First-principles data

At the DFT (r2SCAN) level, InGaZnO4 (space group R3m) with 6.25% Ce substitution on the Ga sublattice (7.7×10²⁰ cm⁻³) (periodically doped crystal, Ga and Zn segregated by layer, neutral dopants, cell held at the pristine r2SCAN size and shape, no spin-orbit interaction) (remark: not checked against measurements; its carriers are neither clearly free nor bound) shows a mean energy of the minority-spin Ce f level in the conduction band (above the valence band edge) of 3.67 eV, a bottom of the minority-spin Ce f level in the conduction band (above the valence band edge) of 3.40 eV, a top of the minority-spin Ce f level in the conduction band (above the valence band edge) of 4.15 eV, a filling of the minority-spin Ce f level in the conduction band of 0.0 % and a share on Ce of the minority-spin Ce f level in the conduction band of 88 %.